Computed values

Within ωB97X-V, the transition state of the gas-phase addition Mo((CH3)3CN)2Cl2 + N2H4 → Mo((CH3)3CNH)((CH3)3CN)(NH2NH)Cl2 (singlet path) is found to have an imaginary frequency ν‡ (absolute value) of 1589 1/cm and a sum of Hirshfeld atomic charges Σq over the fragment from reactant 1 of -0.15 e.

the reaction Ni(tmeda)(C2H4)Cl* → Ni(tmeda)Cl* + C2H4* on Al-terminated Ni2Al3(10-11) (tmeda: tetramethylethylenediamine) was studied in harmonic transition-state theory on RPBE//rev-vdW-DF2 (remark: the saddle has no imaginary mode on a rigid slab), where its 200 °C forward rate constant, log10(k/s⁻¹) equals 12.5, its 300 °C forward rate constant, log10(k/s⁻¹) equals 12.5, its 400 °C forward rate constant, log10(k/s⁻¹) equals 12.5 and its log10 k$_{b}$ (s⁻¹ per site, unit coverages) at 300 °C equals -2.5.

Within RPBE//r²SCAN+rVV10, the removal of one surface atom as NbO(g) on initially clean NbN(100) after O-for-N substitution at 5.2 nm⁻² (0.78 nm² supercell) (remark: not checked against measurements; an upper bound; the slab may be too thin) is found to have a ΔE$_{removal}$ at the most favorable site found, with any ligands drawn from the surface of 6.04 eV.

Within r²SCAN ΔSCF, the Si$_{Y}$–N$_{O}$ complex in cubic yttrium oxide (charge 0, on the Y site with 6 O at 2.25 to 2.33 Å, atom: N with 1 Si at 1.74 Å and 3 Y at 2.43 to 2.48 Å, part of the defect) (remark: such values missed their lab check) is found to have a N 1s BE shift referenced to the nitrogen-on-oxygen defect with charge -1 of 1.17 eV, a N 1s initial-state CLS vs. N_O (q = -1) of 0.93 eV and a final-state contribution to the N 1s core-level shift relative to N on the O site in charge state -1 of 0.24 eV.

One N2 molecule in amorphous LaAlO3 (at one cell's lowest site, centred 2.17 Å from the nearest atom of the undisturbed glass, closest contact N to O 2.69 Å) was studied in PBE0-D3(BJ) on r²SCAN+rVV10 geometries (remark: not checked against measurements; a learned potential made the glass; bonds of the glass change; counted from a lower form of the glass), where its solution energy (relative to the free gas, negative if bound) equals 0.51 eV.

Within LAK on r²SCAN geometries, an O atom (bonded to 3 In and 1 Ga; 2.50 Å from the defect) at an O vacancy holding two H (charge 0; as two H on metals; the missing O was bonded to 4 In; nearest metals In at 2.2 Å, In at 2.2 Å, In at 2.3 Å, In at 2.4 Å and Ga at 3.7 Å) in amorphous In-Ga oxide (In:Ga = 2:1) (remark: such values missed their lab check; a learned potential made the glass) is found to have a ¹⁷O quadrupole coupling C_Q (eQV_zz/h) of -2.04 MHz.

Pt$_{Al}$ in alpha-alumina (charge +2, spin 1/2, about C1 symmetry, nucleus: Al with 6 O at 1.84 to 1.97 Å, 3.35 Å from the atom with the most spin) was studied in PBEsol on HSE06 geometries, where its ²⁷Al quadrupolar coupling constant equals -1.66 MHz and its spin-up minus spin-down electron count in the atom's Voronoi cell equals -0.001 electrons.

Within LAK on r²SCAN geometries, a Ga atom (bonded to 5 O at 1.83 to 2.28 Å) in amorphous In-Ga-O with In:Ga = 1:2 (quenched structure 6, no defects) (remark: such values missed their lab check; a learned potential made the glass) is found to have a ⁷¹Ga NMR quadrupolar coupling parameter C_Q of 16.4 MHz.

Na_i at the core of the undissociated 60° dislocation in silicon (space group No. 227) (Burgers vector 1/2⟨110⟩, line along ⟨110⟩, glide plane (111), core structure: glide set, with a 5/7 ring and its core atoms paired along the line, one defect per 15.4 Å of line) was studied in HSE06 on r²SCAN geometries (remark: not checked against measurements), where its equilibrium charge state q at the dislocation core for E$_{F}$ = E$_{VBM}$ + E$_{g}$/2 equals 1 e and its ground-state charge of the defect in bulk material away from the dislocation, E$_{F}$ at the middle of the band gap equals 1 e.

Dissolved Ca in MoP (space group P-6m2) (rich limits set by the pure elements or spontaneous vacancies, ignoring other compounds) was studied in optB86b-vdW on r²SCAN geometries (remark: the same calculation in r2SCAN missed its lab check; this route is in doubt), where its equilibrium E$_{a}$ for Mo-vacancy-assisted diffusion from the ground-state site, Mo-rich equals 5.92 eV and its P-rich equilibrium activation enthalpy of diffusion via V_Mo, with its most stable site as the zero of energy equals 4.55 eV.

In$_{La}$ in bixbyite lanthanum oxide (site 8a, first coordination shell 6 × O, average site–O distance 2.45 Å) was studied in HSE06 hybrid DFT (remark: the carriers may be the host's own; a charge may not be stable), where its max. stable charge state q equals 2 e.

Within HSE06+D3(BJ), a W vacancy near the interface of amorphous HfO2 on monolayer WS2 (3.1 Å into the monolayer WS2 from interface 2, at a site bonded to 6 S) (remark: one site in one model; shallow levels aren't counted; includes a wider rearrangement of the stack; the carrier is trapped on other atoms nearby) is found to have a most stable charge state for E$_{F}$ at the valence band maximum of monolayer WS$_{2}$ of 3 e and a q$_{stable}$ (E$_{F}$ = E$_{CBM}$ of monolayer WS$_{2}$) of -3 e.